Simulation summary

PBEsol (partly with r2SCAN force constants) + T-matrix and Boltzmann transport predicts that a tungsten dopant on an indium site in ZnInGaO4 (zinc indium gallium oxide) (No. 160) (ordered host, 1×10²⁰ defects per cm³ in charge state +3, excluding free-carrier scattering) (remark: the same calculation in r2SCAN missed its lab check on dopants that give free carriers; the defect's scattering is probably a little low; the change in the bonds probably reaches beyond the atoms calculated; the real, disordered material conducts heat much less well) has an average defect scattering rate of 0.5 THz phonons from the force-constant difference alone of 0.16 ns⁻¹, an average defect scattering rate of 1 THz phonons from the force-constant difference alone of 2.4 ns⁻¹, an average defect scattering rate of 1.5 THz phonons from the force-constant difference alone of 59 ns⁻¹, an average defect scattering rate of 2 THz phonons from the force-constant difference alone of 180 ns⁻¹, an average defect scattering rate of 3 THz phonons from the force-constant difference alone of 97 ns⁻¹ and an average defect scattering rate of 4 THz phonons from the force-constant difference alone of 120 ns⁻¹.
transition-state theory on HSE06-D3(BJ)//r2SCAN+rVV10 predicts that the reaction [C8H18O3P]* + Ru(tmm)(CO)3 → [C8H18O3P]Ru(tmm)(CO)2* + CO (Ru(tmm)(CO)3 = tricarbonyl(trimethylenemethane)ruthenium) at a full inhibitor layer of octylphosphonic acid (bound by OctPO3H2 + OH* → PC8H18O3* + H2O; 0.7 per nm²) on SiOCH, modeled as methylated amorphous SiO2 with 2.8 Si-CH3 and 1.4 OH per nm² (1.45 nm² periodic slab, gas held at 10 Pa) (remark: not checked against measurements; an unconfirmed saddle; one patch of a glass that a learned potential made; the separated products may be too high; the slab may have a lower form; with estimated vibrations) has a log₁₀ of the net reaction rate per surface site (s⁻¹) at 150 °C, side reactions ignored of -17.0, a log₁₀ of the net reaction rate per surface site (s⁻¹) at 250 °C, side reactions ignored of -13.9 and a log₁₀ of the net reaction rate per surface site (s⁻¹) at 350 °C, side reactions ignored of -11.7.